aqueous-phase scission of the aluminum–oxygen bond in Al(OH)F(H2O)-OAl(OH)2(H2O) (a molecular model for Al2O3) by the HF2⁻ ion, 3 additional explicit waters, etchant concentration 1 mol/L, via initial coordination of the entering group to the metal by ωB97M-V/C-PCM//B3LYP-D4 (remark: this method missed its lab check; the change with temperature is unreliable; the metal has fewer neighbors than in many solids, so may react far more easily than its film; the metal may hold too few waters; ωB97M-V's barriers on metals are below measured ones; forms with a further bridge, which can be much lower, were left out) => log10 of the per-bond transition state theory rate in s⁻¹ at 80 °C in 1 M etchant 6.9
aqueous cleavage of the Si-O bond of Si(OH)3-OAs(OH)2 (a cluster model of arsenic-doped oxide) by water (helped by H3PO4), 3 additional explicit water molecules, 1 M etchant, associative mechanism by LC-ωPBE-D3(BJ)/SMD//B3LYP-D4 (remark: this method missed its lab check; the change with temperature is unreliable) => log10 of the per-bond transition state theory rate in s⁻¹ at 80 °C in 1 M etchant 0.4, log10 of the per-bond transition state theory rate in s⁻¹ at 160 °C in 1 M etchant 0.6
cleavage of the Si–O bond by HF in water for the Si(OSiH3)2(OH)-OSiH3 cluster model of SiO2, 3 additional explicit water molecules, 1 M etchant, associative mechanism by ωB97M-V/C-PCM//B3LYP-D4 (remark: this method missed its lab check; the change with temperature is unreliable) => log10 of the per-bond transition state theory rate in s⁻¹ at 80 °C in 1 M etchant 1.2
Ge-Ge bond-breaking attack of NH2O⁻(aq) on the Ge(GeH3)(OH)2-GeH3 cluster model of germanium, 3 additional explicit water molecules, 1 M etchant, associative mechanism by r2SCAN-D4/SMD//B3LYP-D4 (remark: this method missed its lab check; the change with temperature is unreliable; ωB97M-V's barriers for Ge and SiGe are far above those from measured etch rates) => log10 of the per-bond transition state theory rate in s⁻¹ at 80 °C in 1 M etchant 3.1
aqueous etch step in which water breaks the Si-H bond of SiH(SiH3)2-H (cluster model for silicon) with the aid of NH3, 3 additional explicit water molecules, 1 M etchant, associative mechanism by r2SCAN-D4/SMD//B3LYP-D4 (remark: this method missed its lab check; the change with temperature is unreliable) => log10 of the per-bond transition state theory rate in s⁻¹ at 80 °C in 1 M etchant 0.2
OH⁻-mediated Si–N bond breaking in the Si(OH)2F-NHSiH3 cluster model of silicon nitride in water, 3 additional explicit water molecules, 1 M etchant, associative mechanism by r2SCAN-D4/SMD//B3LYP-D4 (remark: this method missed its lab check; the change with temperature is unreliable; ωB97M-V's Si-N barriers are far below those from measured etch rates) => log10 of the per-bond transition state theory rate in s⁻¹ at 80 °C in 1 M etchant 5.3
the aqueous cleavage of the Hf-O bond of Hf(OH)3-OAl(OH)2(H2O) (a cluster model of doped or mixed HfO2) by H3PO4, 3 further explicit waters, etchant at 1 mol/L, a path on which the metal first binds the new group by ωB97M-V/C-PCM//B3LYP-D4 (remark: this method missed its lab check; the change with temperature is unreliable; the metal has fewer neighbors than in many solids, so may react far more easily than its film; the metal may hold too few waters; ωB97M-V's barriers on metals are below measured ones; forms with a further bridge, which can be much lower, were left out) => log10 of the per-bond transition state theory rate in s⁻¹ at 80 °C in 1 M etchant -0.9, log10 of the per-bond transition state theory rate in s⁻¹ at 160 °C in 1 M etchant 1.6
the aqueous cleavage of the Si-Sn bond of Si(OH)3-SnH3 (a cluster model of SiGeSn) by water, 3 further explicit waters, in pure water, associative path by r2SCAN-D4/SMD//B3LYP-D4 (remark: this method missed its lab check; the change with temperature is unreliable) => log10 of the per-bond transition state theory rate in s⁻¹ at 80 °C in pure H2O 3.5, log10 of the per-bond transition state theory rate in s⁻¹ at 160 °C in pure H2O 3.7
the aqueous cleavage of the Si-Ge bond of Si(GeH3)(OH)2-GeH3 (a cluster model of SiGe) by water (helped by F⁻), 3 further explicit waters, etchant at 1 mol/L, direct path with no adduct by ωB97M-V/C-PCM//B3LYP-D4 (remark: this method missed its lab check; the change with temperature is unreliable; ωB97M-V's barriers for Ge and SiGe are far above those from measured etch rates) => log10 of the per-bond transition state theory rate in s⁻¹ at 80 °C in 1 M etchant 3.7
Si-H bond cleavage in Si(GeH3)(SiH3)(OH)-H (SiGe cluster model) by aqueous HF, 3 additional explicit water molecules, 1 M etchant, associative mechanism by PBE0-D3(BJ)/SMD//B3LYP-D4 (remark: this method missed its lab check; the change with temperature is unreliable) => log10 of the per-bond transition state theory rate in s⁻¹ at 80 °C in 1 M etchant 2.3
scission of the germanium–oxygen bond in Ge(OH)3-OSi(OH)3 (a molecular model for the oxide of SiGe) by HF in water, 3 additional explicit water molecules, 1 M etchant, associative mechanism by r2SCAN-D4/SMD//B3LYP-D4 (remark: this method missed its lab check; the change with temperature is unreliable) => log10 of the per-bond transition state theory rate in s⁻¹ at 80 °C in 1 M etchant 8.2
the aqueous cleavage of the Si-N bond of Si(NH2)2F-NH2 (a cluster model of silicon nitride) by F⁻, 3 further explicit waters, etchant at 1 mol/L, associative path by DLPNO-CCSD(T)/CBS//B3LYP-D4 plus ωB97M-V/SMD solvation (remark: this method missed its lab check; the change with temperature is unreliable; ωB97M-V's Si-N barriers are far below those from measured etch rates) => log10 of the per-bond transition state theory rate in s⁻¹ at 80 °C in 1 M etchant -0.8
the aqueous cleavage of the Si-Ge bond of Si(GeH3)3-GeH3 (a cluster model of SiGe) by OH⁻, 3 further explicit waters, etchant at 1 mol/L, associative path by PBE0-D3(BJ)/SMD//B3LYP-D4 (remark: this method missed its lab check; the change with temperature is unreliable; ωB97M-V's barriers for Ge and SiGe are far above those from measured etch rates) => log10 of the per-bond transition state theory rate in s⁻¹ at 80 °C in 1 M etchant 1.5
the aqueous cleavage of the Ga-N bond of Ga(OH)2(H2O)-NHGa(OH)2(H2O) (a cluster model of GaN) by water (helped by NH3), 3 further explicit waters, etchant at 1 mol/L, hydrolysis by ωB97M-V/C-PCM//B3LYP-D4 (remark: this method missed its lab check; the change with temperature is unreliable; the metal has fewer neighbors than in many solids, so may react far more easily than its film; the metal may hold too few waters; ωB97M-V's barriers on metals are below measured ones; forms with a further bridge, which can be much lower, were left out) => log10 of the per-bond transition state theory rate in s⁻¹ at 80 °C in 1 M etchant 4.8
the aqueous cleavage of the Sb-O bond of Sb(OH)2-OSb(OH)2 (a cluster model of the native oxide of a III-V compound of Sb) by H3PO4, 3 further explicit waters, etchant at 1 mol/L, associative path by ωB97M-V/C-PCM//B3LYP-D4 (remark: this method missed its lab check; the change with temperature is unreliable) => log10 of the per-bond transition state theory rate in s⁻¹ at 80 °C in 1 M etchant 5.0, log10 of the per-bond transition state theory rate in s⁻¹ at 160 °C in 1 M etchant 4.2
Si-N bond scission by aqueous H3PO4 in Si(NHSiH3)2(NH2)-NHSiH3 (a model cluster for Si3N4), 3 additional explicit water molecules, 1 M etchant, associative mechanism by ωB97M-V/C-PCM//B3LYP-D4 (remark: this method missed its lab check; the change with temperature is unreliable; ωB97M-V's Si-N barriers are far below those from measured etch rates) => log10 of the per-bond transition state theory rate in s⁻¹ at 80 °C in 1 M etchant 6.5, log10 of the per-bond transition state theory rate in s⁻¹ at 160 °C in 1 M etchant 5.5
aqueous cleavage of the Si-O bond of SiF-O at a corner of the cage Si4O6, whose other corners bear H (a cluster model of SiO2) by HF with H3O⁺, 1 M pre-complexed etchant, +3 explicit H2O, associative route by r2SCAN-D4/SMD//B3LYP-D4 (remark: this method missed its lab check; the change with temperature is unreliable) => log₁₀(k_TST/s⁻¹) per bond (80 °C, [preassociated etchant] = 1 M) 4.9
water-induced Ge–Si bond scission in aqueous Ge(GeH3)(SiH3)(OH)-SiH3 (a molecular model of SiGe), microsolvated by 3 additional waters, in pure water, direct adduct-free channel by r2SCAN-D4/SMD//B3LYP-D4 (remark: this method missed its lab check; the change with temperature is unreliable; ωB97M-V's barriers for Ge and SiGe are far above those from measured etch rates) => log10 of the per-bond transition state theory rate in s⁻¹ at 80 °C in pure H2O -12.4, log10 of the per-bond transition state theory rate in s⁻¹ at 160 °C in pure H2O -9.2
aqueous oxidation of the Si-Si bond of SiH2(OH)-Si(GeH3)3 (a cluster model of SiGe) by peracetic acid, 3 additional explicit water molecules, 1 M etchant, stepwise oxidation by ωB97M-V/C-PCM//B3LYP-D4 (remark: this method missed its lab check; the change with temperature is unreliable) => log10 of the per-bond transition state theory rate in s⁻¹ at 80 °C in 1 M etchant -2.6
the aqueous cleavage of the Si-N bond of Si(OH)3-NH2 (a cluster model of silicon nitride) by F⁻, 3 further explicit waters, etchant at 1 mol/L, associative path by ωB97M-V/C-PCM//B3LYP-D4 (remark: this method missed its lab check; the change with temperature is unreliable; ωB97M-V's Si-N barriers are far below those from measured etch rates) => log10 of the per-bond transition state theory rate in s⁻¹ at 80 °C in 1 M etchant 5.0
breaking of the Si–N bond by aqueous HF plus H3O⁺ in a Si(NHSiH3)(OSiH3)(OH)-NHSiH3 cluster representing silicon oxynitride, 1 M pre-complexed etchant, +3 explicit H2O, associative route by LC-ωPBE-D3(BJ)/SMD//B3LYP-D4 (remark: this method missed its lab check; the change with temperature is unreliable; ωB97M-V's Si-N barriers are far below those from measured etch rates) => log₁₀(k_TST/s⁻¹) per bond (80 °C, [preassociated etchant] = 1 M) 6.4
aqueous cleavage of the Si-H bond of Si(OSiH3)3-H (a cluster model of silicon's native oxide) by two HF, 1 M pre-complexed etchant, +3 explicit H2O, associative route by LC-ωPBE-D3(BJ)/SMD//B3LYP-D4 (remark: this method missed its lab check; the change with temperature is unreliable) => log₁₀(k_TST/s⁻¹) per bond (80 °C, [preassociated etchant] = 1 M) -2.8
cleavage of the Si–O bond by HF in water for the Si(OH)3-OSiH3 cluster model of SiO2, 1 further explicit water, etchant at 1 mol/L, associative path by PBE0-D3(BJ)/SMD//B3LYP-D4 (remark: this method missed its lab check; the change with temperature is unreliable) => log10 of the per-bond transition state theory rate in s⁻¹ at 80 °C in 1 M etchant 0.2
aqueous-phase scission of the silicon–oxygen bond in Si(OH)2F-OSi(OH)3 (a molecular model for SiO2) by the OH⁻ ion, 2 additional explicit water molecules, 1 M etchant, associative mechanism by PBE0-D3(BJ)/SMD//B3LYP-D4 (remark: this method missed its lab check; the change with temperature is unreliable) => log10 of the per-bond transition state theory rate in s⁻¹ at 80 °C in 1 M etchant 6.8
the aqueous cleavage of the Si-O bond of Si(NH2)2(OH)-OSiH3 (a cluster model of silicon oxynitride) by HF, 3 further explicit waters, etchant at 1 mol/L, associative path by PBE0-D3(BJ)/SMD//B3LYP-D4 (remark: this method missed its lab check; the change with temperature is unreliable; probably overstates the barrier, as another protonated group would leave first) => log10 of the per-bond transition state theory rate in s⁻¹ at 80 °C in 1 M etchant 2.9
aqueous-phase reaction of F⁻ with SiH2(OH)–OSiH3 (HSQ cluster model) that breaks the Si–O bond, 3 additional explicit water molecules, 1 M etchant, associative mechanism by PBE0-D3(BJ)/SMD//B3LYP-D4 (remark: this method missed its lab check; the change with temperature is unreliable; rough, as its top isn't a saddle) => log10 of the per-bond transition state theory rate in s⁻¹ at 80 °C in 1 M etchant 2.7
the aqueous cleavage of the Nb-N bond of NbO(OH)2-NHNbO(OH)2 (a cluster model of the oxidised surface of a nitride of Nb) by OH⁻, 3 further explicit waters, etchant at 1 mol/L, hydrolysis by r2SCAN-D4/SMD//B3LYP-D4 (remark: this method missed its lab check; the change with temperature is unreliable; the metal has fewer neighbors than in many solids, so may react far more easily than its film; the metal may hold too few waters; ωB97M-V's barriers on metals are below measured ones; forms with a further bridge, which can be much lower, were left out) => log10 of the per-bond transition state theory rate in s⁻¹ at 80 °C in 1 M etchant 5.7
aqueous cleavage of the Si-O bond of Si(CH3)3-OSi(OH)3 (a cluster model of a silylated oxide or low-k film) by water (helped by NH3), 3 additional explicit water molecules, 1 M etchant, direct pathway without adduct formation by PBE0-D3(BJ)/SMD//B3LYP-D4 (remark: this method missed its lab check; the change with temperature is unreliable) => log10 of the per-bond transition state theory rate in s⁻¹ at 80 °C in 1 M etchant -2.5
cleavage of the Si–O bond by H3PO4 in water for the Si(OSiH3)F2-OSiH3 cluster model of SiO2, 3 additional explicit water molecules, 1 M etchant, associative mechanism by PBE0-D3(BJ)/SMD//B3LYP-D4 (remark: this method missed its lab check; the change with temperature is unreliable) => log10 of the per-bond transition state theory rate in s⁻¹ at 80 °C in 1 M etchant 2.2, log10 of the per-bond transition state theory rate in s⁻¹ at 160 °C in 1 M etchant 2.1
aqueous silicon nitride etch step in which water breaks the Si-N bond of the model cluster SiF3-N(SiH3)2 with the help of ethylene diamine, 3 additional explicit water molecules, 1 M etchant, associative mechanism by LC-ωPBE-D3(BJ)/SMD//B3LYP-D4 (remark: this method missed its lab check; the change with temperature is unreliable; ωB97M-V's Si-N barriers are far below those from measured etch rates) => log10 of the per-bond transition state theory rate in s⁻¹ at 80 °C in 1 M etchant 6.9
aqueous cleavage of the P-O bond of [PH(O)(OH)-OPH(O)2]⁻ by water, microsolvated by 3 additional waters, in pure water, direct adduct-free channel by DLPNO-CCSD(T)/CBS//B3LYP-D4 plus ωB97M-V/SMD solvation (remark: this method missed its lab check; the change with temperature is unreliable) => log10 of the per-bond transition state theory rate in s⁻¹ at 80 °C in pure H2O -3.2, log10 of the per-bond transition state theory rate in s⁻¹ at 160 °C in pure H2O -1.7
F⁻-assisted aqueous reaction SiF3-NHSiH3 + H2O (Si–N cleavage, silicon nitride cluster model), 3 additional explicit water molecules, 1 M etchant, associative mechanism by r2SCAN-D4/SMD//B3LYP-D4 (remark: this method missed its lab check; the change with temperature is unreliable; another path, with a much lower barrier, may be taken instead; ωB97M-V's Si-N barriers are far below those from measured etch rates) => log10 of the per-bond transition state theory rate in s⁻¹ at 80 °C in 1 M etchant 3.1